Crystal & Symmetry & Method & Remark & Alloy formation enthalpy from the Pmmm parent compounds Pb$_{2}$TeSe and Pb$_{2}$TeS [meV per atom] \\
\hline
Pb$_{6}$Te$_{3}$Se$_{2}$S & Pmm2, No. 25 & PET-OMat-S (machine-learned potential) & doubtful: the cell and its end members may not have kept one structure & 2.399 \\